At the DFT-PBEsol level, wurtzite Al0.75Sc0.25N alloyed with Ca and Si at 4.17% and 4.17% of the cation sites, respectively (no applied stress, one SQS realization with cell contents Al32Sc12Si2Ca2N48, uniformly poled (one domain)) (remark: not checked against measurements) shows a piezoelectric tensor element e33 of 2.30 C/m2, a piezoelectric tensor element e31 of -0.71 C/m2, a piezoelectric tensor element e15 of -0.32 C/m2 and a substrate-clamped piezoelectric coefficient (e31,f) of -2.00 C/m2.

At the DFT-r2SCAN level, polar orthorhombic (Pca21) ZrO2 with Ti on 12.5% of the cation sites (stress-free, one quasi-random Zr28Ti4O64 cell, single domain, axis 1 the long one and 3 along the polarization as counted from fluorite) (remark: not checked against measurements) shows a piezoelectric tensor element e33 of -2.67 C/m2, a piezoelectric tensor element e31 of -4.80 C/m2, a piezoelectric tensor element e32 of -3.28 C/m2, a piezoelectric tensor element e15 of -0.63 C/m2 and a piezoelectric tensor element e24 of 0.72 C/m2.

According to DFT-HSE06, wurtzite Al0.75Sc0.25N with 4.17% Y on the cation sublattice (no applied stress, one SQS realization with cell contents Al34Sc12Y2N48, uniformly poled (one domain)) (remark: not checked against measurements) has a piezoelectric tensor element e33 of 2.27 C/m2, a piezoelectric tensor element e31 of -0.72 C/m2, a piezoelectric tensor element e15 of -0.29 C/m2 and a substrate-clamped piezoelectric coefficient (e31,f) of -1.95 C/m2.

According to DFT (LDA), wurtzite AlN with Sr on 8.33% of the cation sites and Ge on 8.33% of the cation sites (stress-free, one quasi-random Al40Sr4Ge4N48 cell, single domain) (remark: not checked against measurements) has a piezoelectric tensor element e33 of 1.46 C/m2, a piezoelectric tensor element e31 of -0.49 C/m2, a piezoelectric tensor element e15 of -0.45 C/m2 and a substrate-clamped piezoelectric coefficient (e31,f) of -0.99 C/m2.

According to DFT-PBEsol, Y-doped polar orthorhombic ZrO2 (Pca2₁) with Y on 6.25% of cation sites and charge-compensating vacancies on 1.56% of O sites ((001) thin film under -1% epitaxial strain, equal biaxial, one Zr30Y2O63 SQS supercell, single-domain, Cartesian 1 along the longest lattice vector of the polar cell, 3 along +P with fluorite as the zero of polarization) (remark: not checked against measurements) has a piezoelectric tensor element e33 of -1.11 C/m2, a piezoelectric tensor element e31 of -0.68 C/m2, a piezoelectric tensor element e32 of -1.68 C/m2, a piezoelectric tensor element e15 of -0.07 C/m2 and a piezoelectric tensor element e24 of 0.82 C/m2.

According to DFT-PBEsol, W-substituted orthorhombic Pca2_1 HfO2 (W on 12.5% of cation sites) compensated by vacancies on 6.25% of cation sites (at zero stress, single quasirandom Hf26W4O64 supercell without domain walls, tensor axes: 1 long axis, 3 along P (P = 0 in fluorite)) (remark: not checked against measurements) has a piezoelectric tensor element e33 of -1.68 C/m2, a piezoelectric tensor element e31 of -2.85 C/m2, a piezoelectric tensor element e32 of -2.08 C/m2, a piezoelectric tensor element e15 of -0.59 C/m2 and a piezoelectric tensor element e24 of 0.51 C/m2.

According to DFT-r2SCAN, wurtzite GaN alloyed with Mg and Zr at 8.33% and 8.33% of the cation sites, respectively (no applied stress, one SQS realization with cell contents Ga40Mg4Zr4N48, uniformly poled (one domain)) (remark: not checked against measurements) has a piezoelectric tensor element e33 of 1.18 C/m2, a piezoelectric tensor element e31 of -0.47 C/m2, a piezoelectric tensor element e15 of -0.28 C/m2 and a substrate-clamped piezoelectric coefficient (e31,f) of -0.85 C/m2.

According to DFT-r2SCAN, polar orthorhombic (Pca21) Hf0.5Zr0.5O2 with Sb on 12.5% of the cation sites and compensating vacancies on 3.12% of the O sites (stress-free, one quasi-random Hf14Zr14Sb4O62 cell, single domain, axis 1 the long one and 3 along the polarization as counted from fluorite) (remark: not checked against measurements; functionals disagree widely) has a piezoelectric tensor element e33 of -3.32 C/m2.

At the DFT-PBEsol level, polar orthorhombic (Pca21) ZrO2 with Ga on 6.25% of the cation sites and compensating vacancies on 1.56% of the O sites (stress-free, one quasi-random Zr30Ga2O63 cell, single domain, axis 1 the long one and 3 along the polarization as counted from fluorite) (remark: not checked against measurements) shows a piezoelectric tensor element e33 of -1.23 C/m2, a piezoelectric tensor element e31 of -1.10 C/m2, a piezoelectric tensor element e32 of -1.85 C/m2, a piezoelectric tensor element e15 of -0.22 C/m2 and a piezoelectric tensor element e24 of 1.04 C/m2.

At the DFT (LDA) level, wurtzite AlN with 8.33% Er on the cation sublattice (no applied stress, one SQS realization with cell contents Al44Er4N48, uniformly poled (one domain)) (remark: not checked against measurements) shows a piezoelectric tensor element e33 of 1.84 C/m2, a piezoelectric tensor element e31 of -0.71 C/m2, a piezoelectric tensor element e15 of -0.36 C/m2 and a substrate-clamped piezoelectric coefficient (e31,f) of -1.43 C/m2.

At the r2SCAN+rVV10 level, wurtzite AlN with Lu on 8.33% of the cation sites ((0001) film at +1% biaxial strain, one quasi-random Al44Lu4N48 cell, single domain) (remark: not checked against measurements) shows a piezoelectric tensor element e33 of 1.92 C/m2, a piezoelectric tensor element e31 of -0.60 C/m2, a piezoelectric tensor element e15 of -0.24 C/m2 and a substrate-clamped piezoelectric coefficient (e31,f) of -1.33 C/m2.

At the r2SCAN+rVV10 level, wurtzite GaN with 8.33% La on the cation sublattice ((0001) film, +2% biaxial strain, one Ga44La4N48 SQS, single-domain) (remark: not checked against measurements) shows a piezoelectric tensor element e33 of 1.16 C/m2, a piezoelectric tensor element e31 of -0.29 C/m2, a piezoelectric tensor element e15 of -0.25 C/m2 and a substrate-clamped piezoelectric coefficient (e31,f) of -0.65 C/m2.

According to DFT (LDA), wurtzite AlN with 8.33% In on the cation sublattice ((0001) film, +3% biaxial strain, one Al44In4N48 SQS, single-domain) (remark: not checked against measurements) has a piezoelectric tensor element e33 of 2.19 C/m2, a piezoelectric tensor element e31 of -0.50 C/m2, a piezoelectric tensor element e15 of -0.19 C/m2 and a substrate-clamped piezoelectric coefficient (e31,f) of -1.36 C/m2.

At the DFT-PBEsol level, Sr-doped polar orthorhombic Hf0.75Zr0.25O2 (Pca2₁) with Sr on 3.12% of cation sites and charge-compensating vacancies on 1.56% of O sites (at zero stress, single quasirandom Hf23Zr8SrO63 supercell without domain walls, tensor axes: 1 long axis, 3 along P (P = 0 in fluorite)) (remark: not checked against measurements) shows a piezoelectric tensor element e33 of -1.37 C/m2, a piezoelectric tensor element e31 of -1.39 C/m2, a piezoelectric tensor element e32 of -1.56 C/m2, a piezoelectric tensor element e15 of -0.23 C/m2 and a piezoelectric tensor element e24 of 0.62 C/m2.

At the DFT-r2SCAN level, wz-Al0.67Sc0.33N containing substitutional C and O at anion-site fractions of 2.08% and 2.08%, respectively (no applied stress, one SQS realization with cell contents Al32Sc16CN46O, uniformly poled (one domain)) (remark: not checked against measurements) shows a piezoelectric tensor element e33 of 2.43 C/m2, a piezoelectric tensor element e31 of -0.71 C/m2, a piezoelectric tensor element e15 of -0.23 C/m2 and a substrate-clamped piezoelectric coefficient (e31,f) of -2.18 C/m2.

At the DFT-PBEsol level, wurtzite BeO with 50% Mg on the cation sublattice (no applied stress, one SQS realization with cell contents Be24Mg24O48, uniformly poled (one domain)) (remark: not checked against measurements) shows a piezoelectric tensor element e33 of 2.23 C/m2, a piezoelectric tensor element e31 of -0.63 C/m2, a piezoelectric tensor element e15 of -0.24 C/m2 and a substrate-clamped piezoelectric coefficient (e31,f) of -2.01 C/m2.